* GeSi2C2 (R3m): DFT-LDA electronic density of states near the Fermi level (within about 0.2 eV) 0.130 states/eV per atom
* RbCuVN2 (P-4m2): DFT-LDA electronic density of states near the Fermi level (within about 0.2 eV) 0.501 states/eV per atom, highest spin moment of any atom 0.001 Bohr magnetons, spin polarization P close to the Fermi level -0.95 %
* Fe4Co3Pt (Cmmm): WC electronic density of states near the Fermi level (within about 0.2 eV) 0.995 states/eV per atom, spin polarization P close to the Fermi level -68.97 %, highest spin moment of any atom 2.825 Bohr magnetons
* PtCuSn₂ (P3̄m1, no. 164), +0.8% (0001) biaxial strain: DFT (PBE) electronic density of states near the Fermi level (within about 0.2 eV) 0.386 states/eV per atom, Fermi-surface average of vF 8.730 10⁵ m/s
* BaVO3 (Pm-3m): DFT (r2SCAN) electronic density of states near the Fermi level (within about 0.2 eV) 0.305 states/eV per atom, spin polarization P close to the Fermi level 99.63 %, highest spin moment of any atom 1.063 Bohr magnetons
* NbSbI (P3m1, no. 156), in the unit cell of NbAsI: PBE+D3(BJ) electronic density of states near the Fermi level (within about 0.2 eV) 0.761 states/eV per atom, Fermi-surface average of vF 3.958 10⁵ m/s
* gallium(II) selenide (P6₃/mmc, no. 194): DFT-LDA electronic density of states near the Fermi level (within about 0.2 eV) 0.282 states/eV per atom, Fermi-surface average of vF 8.723 10⁵ m/s
* SnSi₂ (P6/mmm, no. 191): DFT (PBEsol) electronic density of states near the Fermi level (within about 0.2 eV) 0.527 states/eV per atom, Fermi-surface average of vF 11.79 10⁵ m/s, total energy with respect to the P3m1 structure 203.1 meV/atom